Formula; Space group; System; Functional; Isotropic part of the surface stress tensor (positive for tension) [N/m]
TbPtAl; Pnma, orthorhombic; (001) slab, terminated by Tb over Pt; r²SCAN; 2.3
ScAsO4; Cmcm, orthorhombic; (112) slab, terminated by O over O; r²SCAN; 1.5
B2 RuAl; Pm-3m; (111) surface, ending in half a plane of Ru over Al; r²SCAN; 1.3
Y3GaN; Pm-3m, cubic; (110) slab, terminated by half a layer of Y over YGaN; r²SCAN; 2.1